Calculated properties

bixbyite indium oxide [#206], indium-site copper (CuIn), charge 0, spin 1, on the In site with 6 O at a mean 2.18 Å, about S6 symmetry, nucleus: In with 6 O at 2.14 to 2.23 Å, 6.36 Å from the atom with the most spin, mean of 6 alike by r2SCAN on HSE06 geometries (remark: the sign means little, as η is near 1) → quadrupole coupling eQVzz/h of ¹¹⁵In 98.6 MHz
IGZO [#10], oxygen-site selenium (SeO), Ga and Zn ordered in rows, charge +3, spin 1/2, on the O site with 1 Ga and 3 In at a mean 2.15 Å, about C1 symmetry, nucleus: In with 5 O at 2.08 to 2.25 Å and 1 Se at 2.89 Å, 2.89 Å from the atom with the most spin by r2SCAN on HSE06 geometries (remark: this charge is never the stable one) → quadrupole coupling eQVzz/h of ¹¹⁵In 198 MHz, net spin on the atom (in its Voronoi cell) 0.009 electrons